A surface Al atom (bonded to 3 N; 2.1 Å below the adsorbate-free surface's top heavy atom) beside intact adsorbed GaMe3 on AlN(0001), with three F for every four top Al atoms (coverage 1.00 per nm²) was studied in r²SCAN ΔSCF on r²SCAN+rVV10 geometries (remark: its lab check passed, but had no case like this; the slab has an unscreened polarization field; the slab's own field lowers the top's lines by roughly 0.55 eV against the substrate's; at best metastable, as a reacted form is lower; a bond of the surface opens), where its core-level Al 2p3/2 binding-energy shift (relative to the substrate's own line) equals 0.73 eV and its initial-state part of the Al 2p3/2 shift (relative to the substrate's own line) equals 0.53 eV. Within HSE06 ΔSCF on r²SCAN+rVV10 geometries, a surface Al atom (bonded to 3 O, and to Cl of the adsorbate; 0.1 Å below the adsorbate-free surface's top heavy atom) beside reacted SiMe3Cl (split into C3H9Si (on O) and Cl (on Al)) on bare amorphous Al2O3 (coverage 0.90 per nm²) (remark: its lab check passed, but had no case like this; one small patch, and a learned potential made the glass; other products may be lower) is found to have a core-level Al 2p3/2 binding-energy shift (relative to the substrate's own line) of 0.03 eV.